Computed values

RuTi, (110) surface slab, ~9 Å thick, outermost Ti replaced by Fe
functional: r2SCAN+rVV10
net moment: 0.97 μB per atom

ZnReF6 in R-3, (11-20) surface, 10.3 Å film
functional: DFT (r2SCAN)
net moment: 0.38 μB per atom

(001)-oriented CrBaS2 surface in P4/nmm, #129, 9.0 Å thick film
functional: TASK
net moment: 1.00 μB per atom

VTi3O8 in Immm, #71
functional: r2SCAN-L
net moment: 0.08 μB per atom